PBE predicts that LiNa2AgO2 (space group C2/c) (remark: doubtful: the cell and its end members may not have kept one structure) has an alloy formation enthalpy from the Ibam parent compounds LiAg3O2 and LiNa3O2 of -83.55 meV per atom. PBEsol predicts that LiNaAg2O2 (space group C2/c, #15) (remark: doubtful: it includes the strain energy of another functional's geometry) has an alloy formation enthalpy from the Ibam parent compounds LiAg3O2 and LiNa3O2 of -81.80 meV per atom.